Simulation summary

compound, symmetry, system, method, remark, result, experiment
Cu2O (100) surface, P43212, 3.7 Å thick layer, DFT (PBEsol), doubtful: a label or description may not fit the structure that was computed, surface energy 0.6 J/m², -
NbPtSi (001) surface, Pnma, 7.4 Å thick layer, DFT (PBEsol), -, density of states within about 0.2 eV of the Fermi level 0.780 states/eV per atom, -
L12 NbRu3, -, "Rh incorporated on the Nb sublattice (Rh_Nb), 1/8 substitution", DFT (PBEsol), -, density of states within about 0.4 eV of the Fermi level 1.062 states/eV per atom, -
Ti5Pt5Ge2Si3, Imm2, "V substituting for Ti (site 1 of 3), 1 in 10", r2SCAN meta-GGA, -, lattice constant a 4.160 Å; lattice constant b 20.80 Å; lattice constant c 5.914 Å; mean distance from the doped site to its 4 nearest neighbours 2.518 Å; change in volume per atom -0.269 %, -
MoRh (110) surface, P4/mmm, 5.8 Å thick layer, r2SCAN meta-GGA, -, density of states within about 0.2 eV of the Fermi level 1.149 states/eV per atom, -
MnZn2WO6, R3, "Cd incorporated on the Mn sublattice (Cd_Mn), 1/4 substitution", HSE06 hybrid DFT, not the ground state; doubtful: it includes the strain energy of another functional's geometry, substitution energy 1.8 eV, -
TaWS2Se2, -, "Sb incorporated on the Se sublattice (Sb_Se) (next to 1 Ta and 2 W) in a sheet, 1/12 substitution", DFT (PBEsol), doubtful, work function 5.7 eV, -
MnBe5Te6, Cm, -, SCAN+rVV10, -, largest spin moment on one atom 4.346 μB, -
Sc3Au4, I4/mmm, -, vdW-DF2, "doubtful: the average over energy may be far from the value at the Fermi level itself, and can even change the other way", density of states within about 0.4 eV of the Fermi level 0.750 states/eV per atom, -
ZrNbNiSi2 (100) surface, C2/m, 8.7 Å thick layer, optB88-vdW, -, density of states within about 0.2 eV of the Fermi level 0.761 states/eV per atom, -
In5PAs2Sb2, Imm2, -, r2SCAN+SOC, doubtful: it includes the strain energy of another functional's geometry, formation energy -0.3 eV per atom, -
VNi2Ge (010) surface, P21/m, 5.7 Å thick layer, HSE06 hybrid DFT, doubtful: it includes the strain energy of another functional's geometry, surface energy 1.9 J/m², -
Ti2FePt, P4/mmm, "(110) surface, 10.1 Å film", mBEEF, -, density of states within about 0.2 eV of the Fermi level 0.895 states/eV per atom, -
WAgCu, -, "(100)-oriented film, about 11 Å thick, with ruthenium in place of the outermost silver", HSE06 hybrid DFT, -, work function 4.6 eV, -
wurtzite MgSe, -, -, N12-SX, -, computed widest gap near the Fermi level 3.912 eV; computed gap between filled and empty levels 3.912 eV, "MgSe (zinc blende, F-43m): band gap = 4.05 eV (300 K)"
Ga5AlPSb5, P1, "neutral Li interstitial (Li_i), 24-atom cell, chemical potentials of the pure elements", HSE06 hybrid DFT, doubtful: it includes the strain energy of another functional's geometry, formation energy 0.0 eV, -